Simulation summary

crystal; space group; theory; highest directional linear thermal expansivity at T = 300 K calculated with HSE06 [×10⁻⁶ K⁻¹]
TaBO4; I41/amd; first-order quasi-harmonic phonons in HSE06 (with r²SCAN's k-mesh correction); 3.2
CaAs2O6; P-31m; first-order quasi-harmonic phonons in HSE06 (with r²SCAN's k-mesh correction); 8.9